At the BEEF-vdW level, the point defect Ge<sub>Pt</sub> in Pt<sub>2</sub>CuAl [P4/mmm, No. 123] (1 out of 16) shows a density of states within about 0.4 eV of the Fermi level of 0.282 states/eV per atom. At the BEEF-vdW level, the neutral point defect Y<sub>Pd</sub> (4-fold site) in Y<sub>2</sub>Pd<sub>3</sub>CuGa<sub>4</sub> [P-4m2, No. 115] (30-atom host supercell) shows a density of states within about 0.4 eV of the Fermi level of 0.547 states/eV per atom. At the OFR2 level, the neutral point defect Ga<sub>La</sub> in LaPtGaN [P4/nmm, No. 129] (32-atom host supercell) shows a density of states within about 0.4 eV of the Fermi level of 0.328 states/eV per atom. At the rev-vdW-DF2 level, the point defect Hg<sub>Ga</sub> in Sr<sub>5</sub>Au<sub>2</sub>Ga [Fmmm, No. 69] (1 out of 4) shows a density of states within about 0.4 eV of the Fermi level of 0.751 states/eV per atom. According to PBEsol, ZrNiGe [P4/nmm, No. 129] has a density of states within about 0.4 eV of the Fermi level of 0.595 states/eV per atom. At the SCAN+rVV10 level, Ag3ZnAl6 [P-3m1] shows a density of states within about 0.4 eV of the Fermi level of 0.317 states/eV per atom. According to SOGGA11, Ti<sub>3</sub>Pd<sub>5</sub> [P4/mmm, No. 123] has a density of states within about 0.4 eV of the Fermi level of 0.774 states/eV per atom. According to r2SCAN+D3(BJ), Sb substituting for Nb in 2H-NbS2 [P63/mmc] (1 in 8) has a density of states within about 0.4 eV of the Fermi level of 0.536 states/eV per atom. According to HSE06, Y<sub>4</sub>Rh<sub>3</sub>Bi<sub>8</sub> [P-4m2, No. 115] has a density of states within about 0.4 eV of the Fermi level of 0.503 states/eV per atom. At the v2-sregTM level, Ti<sub>2</sub>Nb<sub>2</sub>CN<sub>3</sub> [C2/m, No. 12] shows a density of states within about 0.4 eV of the Fermi level of 0.347 states/eV per atom. At the HSE06 level, the neutral point defect V<sub>Y</sub> in YCuSi [P4/nmm, No. 129] (24-atom host supercell) shows a density of states within about 0.4 eV of the Fermi level of 0.285 states/eV per atom. According to PBEsol, the neutral point defect Ag<sub>Cu</sub> in Sc<sub>4</sub>Pt<sub>2</sub>AgCu [R-3m, No. 166] (32-atom host supercell) has a density of states within about 0.4 eV of the Fermi level of 0.718 states/eV per atom.